DFT results

rhombohedral GaB4P5 (R3m); DFT-PBEsol; E_f: -0.27 eV/atom
trigonal NbRe2S4Se2 (P3m1); vdW-DF2 (remark: doubtful: it includes the strain energy of another functional's geometry); E_f: -0.45 eV/atom
tetragonal Cu3AgIn5 (I-4m2); MS2; E_f: -0.02 eV/atom
trigonal Cd5ZnS3Se3 (P3m1); r2SCAN+D3(BJ); E_f: -0.76 eV/atom
monoclinic Ti3S3SeTe2 (Cm); TM (remark: doubtful: it includes the strain energy of another functional's geometry); E_f: -1.04 eV/atom
Ag8Ge (I4/mmm); DFT-PBEsol; E_f: 0.03 eV/atom
tetragonal ordered Ba0.75Ca0.25TaIr (I4mm); DFT-PBEsol; E_f: -0.26 eV/atom
orthorhombic BaAg2MnS4 (I222); DFT-r2SCAN; E_f: -0.92 eV/atom
triclinic C10H9BrN2O (P-1); MS-B86bl (remark: doubtful: it includes the strain energy of another functional's geometry); E_f: -0.06 eV/atom
monoclinic PtPd2Ni6 (C2/m); PET-OMat-S (machine-learned potential); E_f: 0.01 eV/atom
rhombohedral Hf5C4O (R-3m); DFT-HSE06; E_f: -1.37 eV/atom
Mo2ZrS3Te3 (P3m1); r2SCAN+rVV10; E_f: -0.69 eV/atom
hexagonal Na3Sc3Ga2N6 (P-6); DFT (LDA); E_f: -1.00 eV/atom
tetragonal IrNi12Ga3 (P4/mmm); DFT-PBEsol; E_f: -0.23 eV/atom
Ir2PtPd (P4/mmm); rVV10; E_f: 0.15 eV/atom
monoclinic CuCd2InS4 (Cm); PBEsol+D3(BJ); E_f: -0.64 eV/atom